rev-vdW-DF2 run on adsorbed MoCl5 on Mo(110) with preadsorbed Cl at 5.3 atoms/nm², surface cell area 1.12 nm² (remark: this method missed its lab check on clean surfaces; the layer rearranges into a higher form than its reference, and a lower one may exist; it may split as it lands) finished: adsorption energy E_ads (negative = bound) = -4.60 eV
B2GP-PLYP-D3(BJ)//ωB97X-D3(BJ) run on gas-phase dissociative ionization e⁻ + SnF4(NCMe) → SnF4⁺ + MeCN + 2 e⁻, NCMe: acetonitrile (remark: not checked against measurements) finished: thermochemical threshold Eth(0 K) = 15.03 eV
HSE06 on r2SCAN geometries (VASP) run on Ge (Fd-3m), interstitial Ni at the extrinsic stacking fault on (111), charge 0 (remark: not checked against measurements) finished: energy of segregation to the preferred site within or next to the fault (negative when segregation is favored) = -0.111 eV
binary-encounter-Bethe (BEB) theory on Hartree-Fock orbitals with an ωB97M-V threshold run on gaseous Fe(C4H6)(CO)2, name: (butadiene)dicarbonyliron (remark: not checked against measurements; Hartree-Fock's electronic state may differ from DFT's; a ground state's spin is unsure) finished: total electron ionization (EI) cross-section maximum = 16.7 Å², energy of the electron-impact ionisation cross-section maximum = 88 eV
PBEsol on rescaled r2SCAN geometries run on NiAl (#221), isolated [100] nanowire with a diameter of 1.29 nm, made, periodic Al16Ni16 cell of 32 atoms, current parallel to the wire, at 300 K (remark: not checked against measurements) finished: G_ball = 15.3 G₀, ballistic Landauer conductance per cross-sectional area G/A = 0.905 ×10¹⁵ S/m², per-area ballistic conductance ratio (G/A)/(G/A)_bulk = 0.909, σ/σ_bulk (same constant τ) = 0.590
PBEsol run on β-Si3N4(0001) with NH2 and NH coverages of 6.0 and 6.0 nm⁻², band of the symmetric N-H stretch of hydrogen-bonded NH2 bonded to Hf and Si (one mode per cell) at the reacting site before the step N-HfCl3* + NH3 → N-HfCl2(NH2)* + HCl (earlier: HfCl4 binds at N-H and loses Cl as HCl), cell area 1.5 nm² (remark: such values missed their lab check in r2SCAN+rVV10) finished: harmonic wavenumber = 3244 1/cm
r2SCAN-D4//ωB97X-D3(BJ) run on gas-phase reaction e + TiHCl2 → TiHCl + Cl⁺ + 2e (remark: not checked against measurements) finished: thermochemical threshold Eth(0 K) = 17.83 eV
r2SCAN+rVV10 run on a 2-atom Cu cluster on TiN(111), with a full layer of NH in the places of the next N, lowest form found, unreacted with the surface (remark: this method missed its lab check; an idealized termination) finished: Eb/n relative to isolated adatoms (positive = attractive) = 0.05 eV, adatom detachment energy (one atom, final state an isolated adatom) = 0.10 eV, energy per metal atom referenced to the bulk phase of the metal = 2.01 eV, cohesive energy per atom of the adsorbed cluster, including its bonding to the surface, vs. free atoms (positive = bound) = 2.13 eV
ωB97M-V/SMD//B3LYP-D4 with no outer waters run on [Ru(C6H4O2)2(H2O)2]− in water, octahedral, doublet, ligand bound by 4 phenolic O; ligand, in any protonation state: catecholate finished: lowest Wiberg bond order from Ru to the ligand's phenolic O = 0.44, highest Wiberg bond order from Ru to the ligand's phenolic O = 0.56, Ru–OH₂ bond order (Wiberg) = 0.25
scalar-relativistic MP2 run on two-atom system of uncharged Ne and Nb in free space, collision treated classically, repulsive wall only, lowest state found, as a function of relative translational energy (remark: not checked against measurements) finished: momentum transfer cross-section σmt at a collision energy of 100 eV = 3.09 Å², momentum transfer cross-section σmt at a collision energy of 300 eV = 1.77 Å², momentum transfer cross-section σmt at a collision energy of 1000 eV = 0.900 Å², momentum transfer cross-section σmt at a collision energy of 3000 eV = 0.413 Å²
ωB97M-V/SMD//B3LYP-D4 with 12 explicit outer waters and a learned potential's vibrations run on the aqueous conversion of [Cu(C6H5O7)(H2O)]²⁻ (tetrahedral, singlet, ligand bound by 1 alcohol OH and 2 carboxyl O, protonated at coordinated alcohol O) to [Cu(C6H5O7)(H2O)2]²⁻ (tetrahedral, singlet, ligand bound by 1 alcohol OH and 1 carboxyl O, protonated at coordinated alcohol O), balanced by liquid water; ligand, in any protonation state: citrate (remark: not checked against measurements; unsure by about 10 kJ/mol) finished: standard Gibbs energy change at 25 °C = 4.0 kJ/mol
HSE06 on r2SCAN geometries run on amorphous In2O3, O atom (bonded to 4 In; 3.83 Å from the defect) at interstitial H (charge -1; as H on metal; nearest metals In at 1.8 Å, In at 2.0 Å, In at 2.2 Å, In at 3.0 Å and In at 3.4 Å) (remark: such values missed their lab check; a learned potential made the glass; usually not the lowest form at this charge; includes a lasting rearrangement of the glass) finished: C_Q(¹⁷O) = -2.37 MHz